First-principles data

formula, space group, case, method, remark, result
Zr3SnN, Cmcm, "(1 0 0) surface plane, 6.9 Å film", r2SCAN, -, mean NN distance 2.344 Å; z_max − z_min of the slab's atomic positions 5.771 Å; shortest interatomic contact 2.133 Å
tantalum(V) oxide (Ta2O5), Pmmn, "Mn_Ta, 12.5% Mn", PBEsol, -, total spin moment ms of the cell 2 μ_B; highest spin magnetic moment among all atomic sites 1.576 μ_B
MgHf2C, P63/mmc, "neutral v_Mg, 32-atom cell, from the pure elements", r2SCAN, -, formation enthalpy 2.08 eV
CrMo5Ge2, P-4m2, -, OFR2, doubtful: it includes the strain energy of another functional's geometry, enthalpy of formation -0.11 eV per atom
MgZn2Se2S, Cm, -, r2SCAN, -, optical transition energy (median) 6.377 eV
Pd6AuSn, P-6m2, -, MS2, -, computed energy gap 0.00 eV
PdAu2Sn4, C2/m, "(1 1 0) surface plane, 11.7 Å film", PBEsol, doubtful: this method may have relaxed the cell to another structure than the given one, "near-Fermi-level density of states (DOS, window half-width ≈ 0.2 eV) 0.438 states/eV per atom"
LuSeO3Cl, Pnma, "(0 1 0) surface plane, 3.4 Å film", HISS, -, computed energy gap 6.86 eV